Simulation summary

- InGa3Se4 (space group P3m1), Cd atom occupying an In lattice site (Cd_In), 1 in 4: PBE+D3 (remark: doubtful) total magnetization of the cell 0.003 μ_B, highest spin moment of any atom 0.000 μ_B
- Na3Li3CdBr8 (space group C2/m), neutral Li vacancy (V_Li) (site 2 of 2), 30-atom cell: PW91 total magnetization of the cell 0.943 μ_B, highest spin moment of any atom 0.079 μ_B
- zinc blende ZnS (space group F-43m), Ag substituting for Zn, 25% Ag: WC (remark: doubtful) total magnetization of the cell 0.292 μ_B, highest spin moment of any atom 0.065 μ_B
- Ba2ZrTiO6 (space group P4mm), neutral O vacancy (V_O) (next to 2 Zr), 40-atom cell: PBE (remark: doubtful) total magnetization of the cell 0.000 μ_B